DFT results

r2SCAN gives AgCu2Sc3TeSe5 (P31m) a ρ_calc of 5.42 g/cm3, an energy above the convex hull of competing phases of 107 meV/atom and an energy of cohesion of 4.30 eV/atom.